Simulation summary

ordered Ge0.5Si0.5O2 (#65), (001) plane strained biaxially by -1% by PET-OMat-S (machine-learned potential) => volume 8.7 Å^3/atom